Calculated properties

Y3GaC [Pm-3m], r²SCAN geometry
functional: r²SCAN
remark: its Fermi surface is small, so slight doping could change this greatly
ballistic-limit conductance per cross-sectional area, current crossing the (001) plane: 0.0266 ×10¹⁵ S/m²
ballistic-limit conductance per cross-sectional area, current crossing the (110) plane: 0.0244 ×10¹⁵ S/m²
ballistic-limit conductance per cross-sectional area, current crossing the (111) plane: 0.0247 ×10¹⁵ S/m²

Zn2SiO4 in the amorphous state, reaction Si-O + HF → Si-F + H-O of one molecule with one Si-O bond, for cleavage of one typical Si–O bond of length 1.65 Å, Si center bound to 4 O, departing O bound to 1 Si and 2 Zn, angles at O of 117° and 134° to the bond
functional: r²SCAN+rVV10
remark: not checked against measurements; a learned potential made the glass; the search is unsure in glasses with a metal
reactant complex energy with respect to the isolated molecule and the empty glass: -0.24 eV

amorphous SiO2 with an OH coverage of 4.1 nm⁻², etch step (*O)2SiF2 + HF(g) + H2O(g) → (*O)SiF3 + *OH + H2O(g) (HF breaking the Si-O back bond, with H2O as the proton's relay; once the site has reacted with 1 HF), reactant-state bonds at one Si centre: r(Si–F) = 1.57/1.57 Å, r(Si–O) = 1.61/1.61 Å, cell area = 1.45 nm²
functional: HSE06-D3(BJ)//r²SCAN+rVV10
remark: r2SCAN+rVV10 missed its lab check on barriers; one patch of a glass that a learned potential made; one site of one small amorphous model; the surface is metastable, as it has a lower form
E(TS) − E(adsorbed state): 0.89 eV
ETS − E_separated reactants: -0.41 eV
backward barrier from the adsorbed product state: 0.88 eV

bare Cu(111) surface, ordered monolayer of the phosphonic acid C8H19O3P (R-PO(OH)2 → RPO3* + H2, R = octyl), molecules packed at 5.21 per nm², 2 to a cell
functional: rev-vdW-DF2
remark: not checked against measurements; includes a rearrangement of the surface
average reaction energy per adsorbate (uncoated surface and gas as reference, negative = favourable): -1.01 eV
SAM formation energy per area vs the unfunctionalized surface and gas-phase precursor (favorable when negative): -5.3 eV/nm²

the gas-phase dissociative ionization e⁻ + Hf(GeH3)Cl3 → Hf(GeH3)Cl2⁺ + Cl + 2 e⁻
functional: r²SCAN-D4//ωB97X-D3(BJ)
remark: not checked against measurements
minimum energy thermochemically required for the reaction at 0 K: 12.81 eV

SiH3CH3 adsorbate on NbSi2(10-12), Si-terminated
functional: r²SCAN+rVV10//rev-vdW-DF2
remark: the same calculation in rev-vdW-DF2 missed its lab check on binding energies
harmonic-oscillator adsorption free energy at 10 Pa, 200 °C: 0.30 eV
harmonic-oscillator adsorption free energy at 10 Pa, 300 °C: 0.55 eV
harmonic-oscillator adsorption free energy at 10 Pa, 400 °C: 0.80 eV

an isolated pair of neutral Li and S atoms, lowest electronic state found, classical scattering by the repulsive part of the potential, by centre-of-mass energy
functional: scalar-relativistic CCSD(T)
remark: not checked against measurements; less sure, as one determinant describes the pair poorly
diffusion cross section at 1000 eV: 0.248 Å²
diffusion cross section at 3000 eV: 0.0761 Å²

Ti5Si3 [P63/mcm], Zn atom occupying a Ti lattice site (Zn_Ti), lowest-energy inequivalent site
functional: r²SCAN
magnetic moment on the Zn atom: 0.02 Bohr magnetons
defect relaxation volume: -1.8 Å^3
shortest zinc-titanium distance: 2.56 Å
shortest zinc-silicon distance: 2.64 Å

a free-standing (101) film of 6 cation layers cut from tetragonal (P42/nmc) HfO2, indexed on a 3.6 × 3.6 × 5.2 Å cell, bare, doped with 2 Al for Hf and 1 O vacancy per 45 Å² cell, dopants in the second cation layer
functional: r²SCAN+rVV10
remark: this method missed its lab check; the doped film is only metastable; the doped film is only metastable with the dopants in the middle
ΔE_seg vs. mid-slab site (< 0 if segregation is favored): -0.545 eV per Al

gas-phase dissociative attachment (e + Zr(NH2)4 → NH2 + Zr(NH2)3⁻)
functional: B2GP-PLYP-D3(BJ)//ωB97X-D3(BJ)
remark: not checked against measurements
minimum energy thermochemically required for the reaction at 0 K: 4.06 eV

InGaZnO4 in the amorphous state, In atom (bonded to 5 O and 1 H; to 5 O without the defect; 1.97 Å from the defect) at interstitial H (charge -1; as H on metal; nearest metals In at 1.9 Å, In at 2.0 Å, Zn at 3.3 Å, Zn at 3.3 Å and Ga at 3.3 Å)
functional: HSE06 on r²SCAN geometries
remark: such values missed their lab check, which had only other elements; a learned potential made the glass; usually not the lowest form at this charge
¹¹⁵In nuclear quadrupole coupling constant (C_Q): 202 MHz

c-In2O3, interstitial B atom (B_i), defects of charge +3, ignoring scattering from mobile carriers
functional: HSE06 (partly with r²SCAN force constants) + T-matrix and Boltzmann transport
remark: the same calculation in r2SCAN missed its lab check on dopants that give free carriers; the defect's scattering is probably a little low; rough, as it's largely extrapolated to long waves
lattice part of the thermal conductivity at 300 K with 1 × 10²¹ defects per cm³: 4.99 W m⁻¹ K⁻¹

wurtzite-phase Al0.75Sc0.25N in which arsenic occupies 2.08% of the anion positions, fully relaxed, single Al36Sc12N47As SQS, single domain
functional: HSE
remark: the same calculation in r2SCAN+rVV10 missed its lab check
piezoelectric tensor component d33: 13.6 pm/V
piezoelectric tensor component d31: -5.0 pm/V
piezoelectric tensor component d15: -2.4 pm/V
thin-film piezoelectric coefficient d33,f along c, substrate-clamped: 8.66 pm/V

one Ne atom on free-standing graphene with a six-atom hole (one ring) whose 6 rim atoms are replaced by O, in its physisorption well
functional: r²SCAN+rVV10
distance along the surface normal from the sheet mid-plane: 1.33 Å
lateral separation from the defect centre: 0.01 Å
Bader effective charge of Ne: -0.01 e
minimum Ne(guest)–O(sheet) distance: 3.12 Å
largest shift in position of a sheet atom: 0.00 Å
net spin magnetic moment μs: 0.00 Bohr magnetons

2H-WSe2, Cr atom occupying a W lattice site (Cr_W)
functional: HSE
remark: this method missed its lab check
highest stable charge state: 0.00 e
lowest stable charge state: -1 e

an antiparallel bilayer of PtS2 on H-MoTe2 in AbA BaC stacking, sites lettered from the bottom, anions in capitals, strained to a common lattice
functional: HSE06 on r²SCAN+rVV10 geometries
remark: not checked against measurements
VBM energy at K with the top-side vacuum level set to zero: -5.390 eV
wavefunction weight on layer 1 from the bottom at the valence band edge Ev: 99 %
wavefunction weight on layer 2 from the bottom at the valence band edge Ev: 1 %
EC − E_vac,top at 0.70 of the Γ→K path: -4.382 eV
CBM weight on layer 1 from the bottom: 8 %
CBM weight on layer 2 from the bottom: 92 %